Computed values

gaseous Zr(OMe)4(OMe2)⁺, doublet, cation of: (dimethyl ether)tetramethoxozirconium
functional: ωB97X-D3(BJ)
maximum Hirshfeld spin population on a single methoxide ligand: 0.95
Hirshfeld spin population on the dimethyl ether ligand: 0.00